Calculated properties

[HSE06 hybrid DFT] InAl3P4 [P-43m], Ge on Al's site, an ordered alloy (remark: the host's gap may be too narrow; this method missed its lab check): (1+/0) level relative to the valence band maximum = 2.10 eV, (1+/0) level's depth below the conduction band minimum = 0.30 eV
[r2SCAN meta-GGA] hexagonal La2O3 [P-3m1], (Si(La) + N(O)) complex, charge -2, at a 6-fold site of O, C1 but nearly Cs symmetry: mean separation of the defect's silicon atom from 2 neighbouring oxygen atoms = 1.759 angstrom, d(N–Si) at the defect = 1.804 angstrom, net spin magnetic moment = 0 Bohr magnetons
[RPBE at r²SCAN's lattice] HfZrO4 [Pc], La on Zr's site next to Si on Hf's site, polar orthorhombic phase, Hf and Zr in alternate (001) planes, charge -1, C1 symmetry, local vibrational mode: the 2nd highest of 3 (remark: its lab check passed, but had no case like this; may lie within the host's longitudinal optical band): ν_harm = 805 cm⁻¹
[PBE0-D3(BJ) on r²SCAN+rVV10 geometries] LaAlO3 with an amorphous structure, one He atom, at one cell's bottleneck, in a ring of 2 Al, 2 La and 4 O atoms, centred 1.79 Å from the nearest atom of the undisturbed glass, closest contact He to O 2.08 Å (remark: not checked against measurements; a learned potential made the glass): bottleneck energy of the easiest permeation path through the glass, relative to the permeant in vacuum = 0.97 eV, diffusion barrier (highest point on the lowest-barrier path through the glass, relative to the lowest-energy site) = 0.88 eV
[PBEsol ΔSCF on r²SCAN+rVV10 geometries] bare (010)-oriented β-Ga2O3 surface, surface Ga atom (bonded to 4 O, and to Cl of the adsorbate; 0.3 Å below the adsorbate-free surface's top heavy atom) beside intact adsorbed MoO2Cl2, coverage 0.73 per nm² (remark: its lab check passed, but had no case like this; the surface is metastable, as it has a lower form; at best metastable, as a reacted form is lower): gallium 2p3/2 core-electron binding energy shift (ΔCEBE) from the same level in the substrate = -0.02 eV
[r²SCAN ΔSCF on r²SCAN+rVV10 geometries] bare Ru(0001), O atom (bonded to C, and to Ru of the surface; one of 3 alike) of intact adsorbed Cr(CO)6, coverage 0.99 per nm² (remark: its lab check passed, but had no case like this; at best metastable, as a reacted form is lower): O 1s binding energy (referenced to the Fermi level, calibrated to one measured line) = 530.82 eV
[r²SCAN+rVV10] H-covered ZrN(100) at a coverage of 1.2 H atoms/nm², starting from the clean surface, 0.84 nm² cell: mean QTAIM (Bader) atomic charge in the starting surface, surface Zr subsequently bonded to 1 added H = 2.00 e, mean net atomic charge (Bader) after modification, surface Zr with 1 added H neighbours = 2.16 e, d_bb(Zr–N), mean over intact back bonds, before modification, surface Zr bonded to 1 added H = 2.267 angstrom, mean d(Zr–N) of intact back bonds, post-modification, surface Zr with 1 added H = 2.316 angstrom
[ωB97X-D3(BJ)] transition state of the gas-phase protolysis WH2Cp2 + CH3SH → WH(CH3S)Cp2 + H2, singlet path: imaginary-mode wavenumber (magnitude) = 770 cm⁻¹, bond length d_W–H of the additional bond between the two reacting species = 2.21 angstrom, MBO of the extra W–H bond between the two reactants = 0.19, total Hirshfeld charge of the reactant 1 fragment = 0.50 e
[DFT (PBEsol)] (0001)-oriented β-Si3N4 with 6.0 NH2 and 6.0 NH surface species per nm², band of the N-H stretch of hydrogen-bonded NH bonded to two Si (one mode per cell) at the reacting site after the step N-HfCl(NH2)2* + NH3 → N-Hf(NH2)3* + HCl (earlier: HfCl4 binds at N-H and loses Cl as HCl, then NH3 replaces the grafted group's Cl with NH2, releasing HCl (twice)), 1.5 nm² cell (remark: not checked against measurements; the product may have lower forms): per-cell infrared absorption intensity for light polarized normal to the surface = 120 km/mol
[PBEsol on rescaled r²SCAN geometries] ScAl [Pm-3m]: DOS_bulk(E_F) = 0.380 states/(eV atom)
[r²SCAN on r²SCAN+rVV10 geometries] a free-standing (001) film of 6 cation layers cut from monoclinic (P21/c) ZrO2, 2×1 cell, bare, doped with 2 Y for Zr and 1 O vacancy per 54 Å² cell, dopants in the middle layers (remark: not checked against measurements; the doped film is only metastable): energy to dissolve bixbyite Y2O3 in the host and precipitate monoclinic ZrO2 = 0.516 eV per Y, magnitude of the dopant-induced change in the vacuum potential step across the slab = 0.06 eV
[harmonic transition-state theory on r²SCAN+rVV10//rev-vdW-DF2] adsorbed CHOH splitting into adsorbed CH and OH on θ-CuAl2(101) (Al/Cu-terminated) (remark: the same calculation in rev-vdW-DF2 missed its lab check on barriers): log10 k_fwd (s⁻¹) at 200 °C = 9.6, log10 k_fwd (s⁻¹) at 300 °C = 10.3, log10 k_fwd (s⁻¹) at 400 °C = 10.9, log10 of the site-normalized backward rate constant in s⁻¹ at unit coverages, 300 °C = -4.2